First-principles data

PBE0-D3(BJ)//ωB97X-D3(BJ) run on gaseous NiH(dmamp)⁺, doublet, cation of: (1-dimethylamino-2-methyl-2-propoxo)hydridonickel finished: electronic energy of the quartet relative to the doublet = 0.32 eV
r2SCAN-D4//ωB97X-D3(BJ) run on gaseous Ni(OH)(hfac)⁻, doublet, anion of: (hexafluoroacetylacetonato)(hydroxo)nickel finished: electronic energy of the quartet relative to the doublet = 0.15 eV